Simulation summary

formula; space group; functional; remark; total energy with respect to the P-3m1 structure [meV/atom]
tristrontium diarsenide (Sr3As2); Fdd2; optB86b-vdW; doubtful: it includes the strain energy of another functional's geometry; 93.99